crystal & case & method & distance between Co and its nearest neighbor Ge in the +1 charge state [Å] & distance between Co and its nearest neighbor Ge in the -1 charge state [Å] \\
\hline
rhombohedral GeTe & point defect Co$_{\mathrm{i}}$ & r2SCAN+rVV10 & 2.48 & 2.28 \\